| crystal | symmetry | case | method | result |
|---|---|---|---|---|
| tetragonal Cu3Ag3Sn2 | P4mm, no. 99 | (001) in-plane biaxial strain of -4.5%, no out-of-plane cell relaxation | r2SCAN | average nearest-neighbor distance 2.661 Å; distance from tin to the closest atom in its first coordination shell 2.708 Å; distance from tin to the furthest atom in its first coordination sphere 3.553 Å |
| tetragonal CuO | P4_2/mmc, no. 131 | (001) in-plane biaxial strain of -2.25%, no out-of-plane cell relaxation | PBE | average nearest-neighbor distance 1.941 Å; distance from copper to the closest atom in its first coordination shell 1.941 Å; distance from copper to the furthest atom in its first coordination sphere 1.941 Å |
| orthorhombic ZrTiO4 | Pmn2_1, no. 31 | (001) in-plane biaxial strain of -1.5%, no out-of-plane cell relaxation | PBE | average nearest-neighbor distance 1.990 Å; distance from titanium to the closest atom in its first coordination shell 1.931 Å; distance from titanium to the furthest atom in its first coordination sphere 2.018 Å |
| monoclinic Al2B4N3P3 | Cm, no. 8 | (001) in-plane biaxial strain of -3%, no out-of-plane cell relaxation | PBE+D3(BJ) | average nearest-neighbor distance 1.625 Å; distance from phosphorus to the closest atom in its first coordination shell 1.748 Å; distance from phosphorus to the furthest atom in its first coordination sphere 1.866 Å |
| cubic FePb2TaO6 | Fm-3m, no. 225 | at the lattice parameters of ScPb2TaO6 | PBE | average nearest-neighbor distance 2.203 Å; average Fe-site bond length (6 nearest neighbors) 2.081 Å |
| rhombohedral Hf2Zr2C3N | R-3m, no. 166 | (0001) in-plane biaxial strain of -3.6%, no out-of-plane cell relaxation | PBEsol | average nearest-neighbor distance 2.228 Å; distance from carbon to the closest atom in its first coordination shell 2.199 Å; distance from carbon to the furthest atom in its first coordination sphere 2.299 Å |
| HfZrS4 | - | two-dimensional structure, in-plane ε_xx = ε_yy = +3% | r2SCAN | average nearest-neighbor distance 2.572 Å; thickness between the outermost atoms 2.784 Å; distance from hafnium to the closest atom in its first coordination shell 2.562 Å; distance from hafnium to the furthest atom in its first coordination sphere 2.572 Å |
| WO2 | - | sheet | r2SCAN | average nearest-neighbor distance 2.044 Å; thickness between the outermost atoms 2.464 Å; cell parameter a 2.824 Å; average O-site bond length (3 nearest neighbors) 2.044 Å |
| CuPt-ordered InGaSb2 | R3m | +1.5% biaxial strain in the (0001) plane, other dimensions held | PBEsol | average nearest-neighbor distance 2.718 Å; distance from indium to the closest atom in its first coordination shell 2.805 Å; distance from indium to the furthest atom in its first coordination sphere 2.836 Å |
| cubic Rb2TeBr6 | Fm-3m, no. 225 | at the lattice parameters of Rb2TeCl6 | PBE | average nearest-neighbor distance 2.938 Å; d_avg (Br site to first-shell neighbours) 2.709 Å |
| CdF2 | - | two-dimensional structure, in-plane ε_xx = ε_yy = +3% | PBE | average nearest-neighbor distance 2.306 Å; thickness between the outermost atoms 1.854 Å; distance from cadmium to the closest atom in its first coordination shell 2.306 Å; distance from cadmium to the furthest atom in its first coordination sphere 2.306 Å |
| TiSnSi2O8 | P3 | on the lattice of GeSnSi2O8 | PBE | average nearest-neighbor distance 1.703 Å; average Ti-site bond length (4 nearest neighbors) 1.807 Å |
| CrN | P-6m2 | +2.25% shear strain between [1-100] and [11-20] | PBE | average nearest-neighbor distance 2.010 Å; distance from nitrogen to the closest atom in its first coordination shell 2.010 Å; distance from nitrogen to the furthest atom in its first coordination sphere 2.030 Å |
| cubic Pb2TiSnO6 | Fm-3m, no. 225 | uniaxial ε_[110] = +2%, ε_⊥ = 0 | PBEsol | average nearest-neighbor distance 2.117 Å; distance from oxygen to the closest atom in its first coordination shell 1.947 Å; distance from oxygen to the furthest atom in its first coordination sphere 2.068 Å |
| hexagonal WC | P6_3mc, no. 186 | at the lattice parameters of WN | PBE | average nearest-neighbor distance 2.011 Å; average C-site bond length (4 nearest neighbors) 2.058 Å |
| Hf2MoTiS8 | - | two-dimensional structure | PBEsol | average nearest-neighbor distance 2.442 Å; thickness between the outermost atoms 3.068 Å; cell parameter a 3.414 Å; lattice parameter b 11.90 Å; average Mo-site bond length (6 nearest neighbors) 2.439 Å |